Simulation summary

PdAuSe2 (space group #166)
functional: r2SCAN
permittivity at 633 nm (ε1): 3.9
permittivity at 633 nm (ε2): 16